First-principles data

compound, space group, system, theory, remark, wavenumber of the lowest-lying optical phonon at the Brillouin zone centre (negative if imaginary) [cm⁻¹]
La3SbBiAs, C2/c, at 0.5 GPa, PET-MAD-S 1.6 (machine-learned potential), -, 63.28
Mn₂RuC₆P₆, "P3̄1m, trigonal", -, DFT-PBEsol, not the ground state, 23.46